At the rev-vdW-DF2 level, SnCdO2 [Cm] shows an average nearest-neighbor distance at the 2-coordinate Cd site of 2.317 Å.
According to rev-vdW-DF2, Sn3CdO4 [Cm] has an average nearest-neighbor distance at the 2-coordinate Cd site of 2.282 Å.